1. Pd2InSb [P21/c, No. 14], (001) facet, 6.1 Å thick layer: PBEsol density of states within about 0.2 eV of the Fermi level 0.334 states/eV per atom
2. CaAuAgIn [F-43m, No. 216], (110) facet, 9.8 Å thick layer: HSE06 (remark: doubtful) density of states within about 0.2 eV of the Fermi level 0.440 states/eV per atom